Calculated properties

Formula, Space group, System, Theory, Result
Al1 As3 Ga4 P2, R3m, -3% biaxial strain in the (0001) plane, r²SCAN, lowest optical phonon frequency at Γ (imaginary shown as negative) 47.55 cm^-1
In1 O4 Rb2 Tl1, P2/m, -2% biaxial strain in the (010) plane, GGA-PBEsol, lowest optical phonon frequency at Γ (imaginary shown as negative) 77.58 cm^-1; mean clamped-ion dielectric constant 4.664; directionally averaged long-wavelength refractive index 2.160
Au1 Cu1 Pt4, P4/mmm, -, PET-MAD-S 1.6 (machine-learned potential), lowest optical phonon frequency at Γ (imaginary shown as negative) 45.95 cm^-1
BeCdZn2Te4, R3m, -, r²SCAN, lowest optical phonon frequency at Γ (imaginary shown as negative) 28.89 cm^-1; mean clamped-ion dielectric constant 7.549; directionally averaged long-wavelength refractive index 2.748
Co4 Ni1, Immm, -, PET-OMat-S (machine-learned potential), lowest optical phonon frequency at Γ (imaginary shown as negative) 114.9 cm^-1
LaCu2InO4, P-3m1, +3% biaxial strain in the (0001) plane, GGA-PBEsol, lowest optical phonon frequency at Γ (imaginary shown as negative) 27.89 cm^-1
wurtzite magnesium telluride, -, "+1.5% biaxial strain in the (0001) plane, other dimensions held", r²SCAN, lowest optical phonon frequency at Γ (imaginary shown as negative) 43.97 cm^-1
Al3 As5 In2, I4̄m2, at 4 GPa, HSE, lowest optical phonon frequency at Γ (imaginary shown as negative) 48.92 cm^-1